DFT results

At the DFT-PBE level, Zn₄HfGeSi₂N₈ (P1, No. 1) (remark: doubtful) shows a mh* (harmonic average over directions) of 1.808 m_0.